Simulation summary

| Crystal | Functional | Remark | Result |
|---|---|---|---|
| SiH₃N(CH₃)₂* on Mo(110) | rev-vdW-DF2 | some starts fell apart, so it may be short-lived | ΔE_ZPE,ads 0 eV; Bader charge on the adsorbate (net) -0.61 e; Δφ on adsorption at 1.12 nm² per adsorbate -0.60 eV; highest unscaled harmonic adsorbate frequency ω_max 2991 cm^-1 |
| Si(CH₃)₃(OH)* on Ru(0001) | rev-vdW-DF2 | - | ΔE_ZPE,ads 0 eV; Bader charge on the adsorbate (net) 0.01 e; Δφ on adsorption at 1.02 nm² per adsorbate -1.10 eV; highest unscaled harmonic adsorbate frequency ω_max 3559 cm^-1 |
| MoCl3 adsorbed on Si-terminated hexagonal MoSi2(10-11) | rev-vdW-DF2 | the surface itself rearranges; some starts fell apart, so it may be short-lived | ΔE_ZPE,ads 0.03 eV; Bader charge on the adsorbate (net) -1.02 e; Δφ on adsorption at 1.07 nm² per adsorbate 0.39 eV; highest unscaled harmonic adsorbate frequency ω_max 325 cm^-1 |